Simulation summary

Crystal & Symmetry & Case & Functional & Remark & Result \\
\hline
Mg$_4$AuSn & Pnma & 197Au Mössbauer spectrum & r2SCAN & - & quadrupole splitting (Au) 2.11 mm/s; field gradient Vzz (Au) 19.7 ×10²¹ V/m²; field gradient's asymmetry (Au) 0.24 \\
AlGaN (37.5% Al)/InAlN (18.75% In) heterojunction, pseudomorphic on In$_{0.1875}$Al$_{0.8125}$N(0001) & - & - & HSE06+SOC & this method failed a lab check: barrier for holes & hole barrier from the first layer into the second 0.145 eV \\
Y$_4$RhIr$_3$ & P4/mmm & - & r2SCAN & - & elastic constant (C11) 200 GPa; elastic constant (C12) 90.0 GPa; elastic constant (C13) 110 GPa; elastic constant (C33) 171 GPa; elastic constant (C44) 51.2 GPa; elastic constant (C66) 38.9 GPa \\
Sc$_2$FeGa$_3$ & P6$_3$/mmc & - & r²SCAN+SOC & - & orbital moments (spins along [120], Sc) -0.006 μB; orbital moments (spins along a, Fe) 0.059 μB \\
Sr$_2$Cu$_4$GeSb$_3$ & P$\bar{4}$m2 & - & r2SCAN & - & elastic constant (C44) 18.7 GPa \\
Cr$_3$NbS$_8$ & R$\bar{3}$m & - & r²SCAN+SOC & - & orbital moments (spins along c, Cr) -0.018 μB; orbital moments (spins along a, Cr) -0.021 μB \\
PtSn4 on SiGe(110) & - & - & r²SCAN with HSE06 band edges & this method failed its lab check & electron barrier 0.78 eV; hole barrier 0.26 eV \\
SrAuIn$_6$ & P4/mmm & - & r2SCAN & - & field gradient Vzz (Au) 4.13 ×10²¹ V/m²; field gradient's asymmetry (Au) 0.00 \\